First-principles data

crystal  symmetry  case  method  atomic volume [Å³/atom]
InSc2YN4  Cmmm  biaxial ε_∥ = -0.5%, (001) plane  HSE06  12.4
Ni2Al  Fd-3m  -  TPSS  11.9
ordered InP0.4As0.6  Cm  -  r2SCAN  27.4
K2ThBr6  P-31m  -2% uniaxial strain along [11-20]  HSE06+D3(BJ)  37.5
InAcSe2  P21/m  -  PBEsol  27.7
Mg4CsAs3  P4/mmm  -  r2SCAN  27.1
ZrTeSeCl2  Cm  -  r²SCAN+D3(BJ)  26.9
ordered Ga2.5Al0.5NP2  P3m1  biaxial ε_∥ = +0.8%, (11-20) plane  PBEsol  17.3